Calculated properties

tetragonal ZrPt6Sn (space group P4/mmm, tetragonal), Hf atom occupying a Zr lattice site, 1 in every 4 substituted / MACE-MPA-0 (machine-learned potential) / ΔE_sub -0.31 eV
tetragonal TiRu4Ge3 (space group I4/mmm, tetragonal), (100) slab, 8.5-Å-thick slab / DFT-r2SCAN / mean distance to the closest neighbouring atom 2.520 Å / z_max − z_min of the slab's atomic positions 6.804 Å / shortest nearest-neighbor distance 2.440 Å
tetragonal In2GaAsSb2 (space group I-4m2, tetragonal), (100) slab, 8.8-Å-thick slab / r2SCAN+D3(BJ) / calculated minimum vertical band gap 0.831 eV
trigonal Na3Ba3PBi2 (space group P31m, trigonal), neutral Bi vacancy defect, 27-atom supercell / DD-r2SCANH (remark: doubtful) / cell spin magnetic moment 1 μ_B